First-principles data

We ran DFT-PBEsol on adsorbed O* on the (110) facet of NiAl [Pm-3m] (unreconstructed vicinal (5 4 -1) surface, steps along [1-11], 10.5 Å terraces, one O per 9.9 Å of step, O at the step bonded to 1 step-edge Al, 1 terrace Al and 1 step-edge Ni) (remark: converged only to about 0.04 eV) and found that its WF shift vs. the pristine surface is 0.06 eV. When the gold impurity atom on the (110) facet of Mo [Im-3m] (surface: vicinal (5 4 -1), unreconstructed, step direction: [1-11], terrace width: 11.5 Å, line density: 1 Au per 8.1 Å of step, site: step foot, top layer, substituting Mo) is calculated with DFT-PBEsol (remark: converged only to about 0.04 eV), the WF shift vs. the pristine surface is 0.04 eV.